Computed values

1. CuAu-I AlAs$_2$Ga(100) surface: HSE06, as a correction to r2SCAN+rVV10 HSE06 ionization potential 5.54 eV, depth of the HSE06 conduction band edge below the vacuum level at the most stable surface 3.67 eV
2. O$_5$SiV$_2$ [Fddd]: r2SCAN mass density 3.91 g/cc, decomposition energy (negative if stable) 6 meV atom⁻¹, cohesion energy 6.31 eV per atom
3. AlB2-type TiB2 [P6/mmm], dilute Bi solute: r2SCAN solution enthalpy ΔH$_{sol}$ of bismuth 7.62 eV, bismuth solution energy E$_{sol}$ at saturation 7.62 eV, Bi impurity relaxation volume Ω$_{rel}$ 14.0 Å³
4. NbO$_8$V$_3$ [P2/m]: HSE06 (remark: the magnetic order is undecided) net magnetic moment μ 0.33 Bohr magnetons per atom